Calculated properties

formula; symmetry; system; theory; remark; substitution energy E_sub [eV]
ε-GaTe; -; Br on the Te site (Br_Te) (site 1 of 2), 1 in every 16 substituted; PBEsol+D3; doubtful: it includes the strain energy of another functional's geometry; 0.10
SrSi2; P4132; Ba substituting for Sr, 1 in 16; PET-OMat-S (machine-learned potential); -; 0.16
Sc5GaN6; P4/mmm; Ca substituting for Sc (site 2 of 3), 1 in 20; PBEsol; doubtful; 3.40
ordered YCI0.5Br0.5; -; S on the Br site (S_Br) in a sheet, 1 in every 4 substituted; r²SCAN; doubtful: it includes the strain energy of another functional's geometry; 0.56
GaAl2P3; P1, No. 1; Sn on the Al site (Sn_Al) (site 2 of 4), 1 in every 8 substituted; MACE-MPA-0 (machine-learned potential); -; 1.41
Ga3AsSb2; Pm, No. 6; Ge on the Ga site (Ge_Ga) (site 3 of 6), 1 in every 12 substituted; PBE; doubtful: it includes the strain energy of another functional's geometry; 0.67
TaWS2Se2; P3m1, No. 156; I on the Se site (I_Se) (next to 3 W), 1 in every 8 substituted; LAK; doubtful: it includes the strain energy of another functional's geometry; 1.63
BaCu2As2; I4/mmm, No. 139; Ni on the Cu site (Ni_Cu), 1 in every 10 substituted; LDA; doubtful: it includes the strain energy of another functional's geometry; -0.37